Simulation summary

Compound	Space group	Case	Functional	Mean surface energy [J/m²]	Mean tensile surface stress averaged over directions [N/m]
(001) Sc$_2$Rh$_4$InAl surface	P4/mmm	ScIn termination above 2 Rh and, on the other side, 2 Rh termination above ScAl	r2SCAN	2.12	2.8
W2Rh3Zn	P4/mmm	(100) surface, ending in W2Zn over 3 Rh and, on the other side, ending in 3 Rh over W2Zn	r2SCAN	2.81	2.3
(0001) CoNi$_7$ surface	P$\bar{6}$m2	4 Ni termination above CoNi$_3$ and, on the other side, CoNi$_3$ termination above 4 Ni	r2SCAN	2.08	2.1
ErCo2Si2	I4/mmm	(101) surface, ending in Er over Co and, on the other side, ending in Co over Si	r2SCAN	2.44	0.8